DFT results

| formula | space group | case | functional | work function φ [eV] |
|---|---|---|---|---|
| HfZrIr | Fmmm | (110) surface | r2SCAN meta-GGA | 3.8 |
| TmNiSn | Pnma | (101) surface, no spin | r²SCAN+rVV10 | 3.5 |
| HfTi3N | No. 12 | (20-1) slab | r2SCAN meta-GGA | 3.0 |
| Li2CaAu3 | P63/mmc | (10-10) surface | r2SCAN meta-GGA | 3.4 |
| Heusler Rh2CuSn | No. 225 | (331) slab | r2SCAN meta-GGA | 4.6 |
| BaCu2Zn3 | P6/mmm | (10-10) surface | r²SCAN+rVV10 | 2.1 |
| Sc3Rh4Zn | No. 166 | (11-20) slab | r2SCAN meta-GGA | 4.1 |
| Nb2B3 | Cmcm | (131) surface | r2SCAN meta-GGA | 4.3 |
| beta-Ti3Au | Pm-3n | (100) surface | r2SCAN meta-GGA | 3.8 |
| SrAg2Sn2 | No. 139 | (112) slab | r²SCAN+rVV10 | 4.2 |
| PtPb | No. 194 | (21-30) slab | r2SCAN meta-GGA | 4.3 |
| LaMg2Ni | No. 63 | (112) slab, NSP calculation | r2SCAN meta-GGA | 3.4 |
| Y2GaAs | No. 63 | (111) slab | r²SCAN+rVV10 | 3.7 |
| V6MnGa | No. 200 | (321) slab | r2SCAN meta-GGA | 4.0 |
| La5Ge3 | No. 193 | (11-22) slab | r2SCAN meta-GGA | 3.0 |
| Ta4Ga2C | Pbam | (041) surface | r2SCAN meta-GGA | 4.1 |
| Pt2MnSi | No. 63 | (021) slab | r2SCAN meta-GGA | 4.7 |
| Ta4NbGe3 | No. 140 | (112) slab | r2SCAN meta-GGA | 3.9 |
| W4Mo | No. 87 | (501) slab | r2SCAN meta-GGA | 4.2 |
| SrPd3In2 | No. 191 | (20-21) slab | r²SCAN+rVV10 | 3.9 |
| Zr3InN | No. 221 | (110) slab | r2SCAN meta-GGA | 3.0 |
| Sc2OsIr | No. 225 | (311) slab | DFT (PBEsol) | 3.6 |
| MgPtSi | Pnma | (101) surface | r2SCAN meta-GGA | 3.8 |
| Y2ThN | No. 71 | (010) slab | r²SCAN+rVV10 | 2.9 |
| BiInS2 | No. 11 | (20-1) slab | r2SCAN meta-GGA | 5.1 |
| TaNiSi | No. 62 | (210) slab, NSP calculation | r2SCAN meta-GGA | 4.6 |
| Ti3RuO8 | Immm | (001) surface | r2SCAN meta-GGA | 5.9 |
| Nb2Ga3Al3 | No. 115 | (113) slab | r2SCAN meta-GGA | 4.2 |
| YPdIn | P-62m | (30-32) surface | r2SCAN meta-GGA | 3.7 |
| Chevrel-phase Mo3S4 | - | (11-20) slab | r2SCAN meta-GGA | 5.5 |
| ZrTi2Ge | No. 86 | (210) slab | r²SCAN+rVV10 | 4.0 |
| NbIrSi | Pnma | (210) surface | r2SCAN meta-GGA | 4.7 |